Computed values

crystal, space group, method, cell volume per atom [A^3/atom]
trigonal In3P2Sb, "P3m1, no. 156", PBEsol, 28.3